Simulation summary

MACE-MPA-0 (machine-learned potential) run on NbPt4Se10 in C2/m (remark: doubtful: it includes the strain energy of another functional's geometry) finished: enthalpy of formation = -0.43 eV atom⁻¹
vdW-DF-cx run on TiNbCo5Pt in Pmm2 finished: enthalpy of formation = -0.36 eV atom⁻¹
PBEsol+D3(BJ) run on CsBrF6 in R-3m finished: enthalpy of formation = -1.63 eV atom⁻¹
SG4 run on CdSnAsP in P1 (remark: doubtful: it includes the strain energy of another functional's geometry) finished: enthalpy of formation = -0.03 eV atom⁻¹
MACE-MPA-0 (machine-learned potential) run on VCrGaC in P3m1, P3m1 order with 33% unlike pairs finished: enthalpy of formation = -0.36 eV atom⁻¹
r²SCAN run on VWO4 in Pmn2_1 (remark: doubtful) finished: enthalpy of formation = -2.25 eV atom⁻¹
HSE run on HfTiN2O in I4mm finished: enthalpy of formation = -2.26 eV atom⁻¹
r²SCAN run on Co2AgSb4 in R-3m finished: enthalpy of formation = 0.07 eV atom⁻¹
RPA@r²SCAN run on PdCu5 in P-62m finished: enthalpy of formation = -0.08 eV atom⁻¹
MS0 run on AgPd5AlGa in I4mm finished: enthalpy of formation = -0.57 eV atom⁻¹
GGA-PBEsol run on BaBiS3 in Pm-3m finished: enthalpy of formation = -0.84 eV atom⁻¹
rev-vdW-DF2 run on W3ZrS6Te2 in Imm2 (remark: doubtful: it includes the strain energy of another functional's geometry) finished: enthalpy of formation = -0.86 eV atom⁻¹
SCAN+rVV10 run on Ag2SiTe3 in Imm2 finished: enthalpy of formation = -0.02 eV atom⁻¹
GGA-PBEsol run on BiSbSe3 in Cc finished: enthalpy of formation = -0.23 eV atom⁻¹
HSE run on Ag2Al5 in C2/m (remark: doubtful: it includes the strain energy of another functional's geometry) finished: enthalpy of formation = -0.02 eV atom⁻¹
PET-OMAD-S (machine-learned potential) run on InScN2 in Pmc2_1 finished: enthalpy of formation = -0.89 eV atom⁻¹